Simulation summary

rhombohedral perovskite LaGaO3; DFT-PBEsol (remark: without LO-TO splitting); highest-frequency Γ mode without LO–TO splitting 696 cm⁻¹
Ir1 Ta1 (Pnma, No. 62); PET-OMat-S (machine-learned potential) (remark: without LO-TO splitting); highest-frequency Γ mode without LO–TO splitting 190 cm⁻¹
Sr2MgZnN (P4/mmm); MACE-MPA-0 (machine-learned potential) (remark: without LO-TO splitting); highest-frequency Γ mode without LO–TO splitting 436 cm⁻¹
Cd1 Li1 Rb1 Te2 (I-4m2, No. 119); PET-MAD-S 1.6+D3(BJ) (machine-learned potential) (remark: without LO-TO splitting); highest-frequency Γ mode without LO–TO splitting 270 cm⁻¹
Al1 N1 O4 (P2_1, No. 4); MACE-MPA-0 (machine-learned potential) (remark: without LO-TO splitting); highest-frequency Γ mode without LO–TO splitting 990 cm⁻¹
Ba2 Ga1 O6 Ta1 (Fm-3m, No. 225); PET-MAD-S 1.6 (machine-learned potential) (remark: without LO-TO splitting); highest-frequency Γ mode without LO–TO splitting 784 cm⁻¹
Hf1 Se2 Te2 W1 (P3m1, No. 156); rVV10 (remark: without LO-TO splitting); highest-frequency Γ mode without LO–TO splitting 242 cm⁻¹
solid hydrogen peroxide (HO), +1.6% equibiaxial strain in (110); rVV10 (remark: without LO-TO splitting); highest-frequency Γ mode without LO–TO splitting 3203 cm⁻¹
AlGe2Sb (I-42d), +1.6% biaxial strain in the (001) plane, other dimensions held; DFT (r2SCAN) (remark: without LO-TO splitting); highest-frequency Γ mode without LO–TO splitting 353 cm⁻¹
O6 Sc2 Ti1 Zn1 (R-3, No. 148); hybrid DFT (HSE06) (remark: without LO-TO splitting); highest-frequency Γ mode without LO–TO splitting 726 cm⁻¹
Sr2CuZnN (P4/mmm); MACE-MPA-0 (machine-learned potential) (remark: without LO-TO splitting); highest-frequency Γ mode without LO–TO splitting 562 cm⁻¹
Cu5 S4 Te1 (R3m, No. 160); DFT-PBEsol (remark: without LO-TO splitting); highest-frequency Γ mode without LO–TO splitting 354 cm⁻¹
Hf4C2AsTe (P-6m2); SevenNet-l3i5 (machine-learned potential) (remark: without LO-TO splitting); highest-frequency Γ mode without LO–TO splitting 560 cm⁻¹
GaAlO2 (R-3m); DFT (r2SCAN) (remark: without LO-TO splitting); highest-frequency Γ mode without LO–TO splitting 726 cm⁻¹
Ag1 Cu1 Ge1 S4 Zn1 (I-4, No. 82); DFT (r2SCAN) (remark: without LO-TO splitting); highest-frequency Γ mode without LO–TO splitting 366 cm⁻¹
Hf2 S10 Sn3 (P-3m1, No. 164); HSE06+D3(BJ) (remark: without LO-TO splitting); highest-frequency Γ mode without LO–TO splitting 380 cm⁻¹